Formula & System & Functional & Remark & Result \\
\hline
a Ga vacancy near the interface of pseudomorphic Al0.5Ga0.5N on GaN(0001) & 1.6 Å into the GaN from interface 2, the N face, (000-1), of GaN against Al0.5Ga0.5N, at a site bonded to 4 N & HSE06 hybrid DFT & one site in one model; this method missed its lab check & defect transition level (-1/-2) above EV of Al0.5Ga0.5N 2.08 eV; trap level (-1/-2) below EC of Al0.5Ga0.5N 2.07 eV; defect transition level (-2/-3) above EV of GaN 2.23 eV; trap level (-2/-3) below EC of GaN 0.98 eV; defect transition level (-2/-3) above EV of Al0.5Ga0.5N 2.54 eV; trap level (-2/-3) below EC of Al0.5Ga0.5N 1.60 eV \\
bilayer of GaSe-type GaInS2 (S-In-Ga-S from the bottom) on ZrS2 sliding from AbC AbbA to AbC BccB stacking & registry given bottom first, anions in caps, strained to a shared lattice constant a & rev-vdW-DF2 & not checked against measurements; this method probably binds layers somewhat too strongly & interlayer binding energy (in AbC AbbA stacking) 17.64 meV/Å²; interlayer sliding barrier for sliding away from AbC AbbA stacking 21.34 meV per unit cell; ΔE_slide/A out of AbC AbbA stacking 1.804 meV Å⁻²; E_barrier for interlayer sliding out of AbC BccB stacking 7.13 meV per unit cell \\